Calculated properties

## TaRhIr2 (P4/mmm)
SevenNet-l3i5 (machine-learned potential) results
remark: without LO-TO splitting
highest phonon wavenumber at q = 0 (without LO–TO splitting): 187 cm-1